| compound | space group | method | remark | result |
|---|---|---|---|---|
| Mo₃S₁₀Ta₂ | Cm | HSE06+D3(BJ) | doubtful: it includes the strain energy of another functional's geometry | formation energy -1.14 eV per atom |
| ordered Y₂NBr₀.₅Cl₂.₅ | Cm | r2SCAN | - | mean distance from Cl to its 3 nearest neighbours 2.787 Å; mean distance from Br to its 3 nearest neighbours 2.973 Å |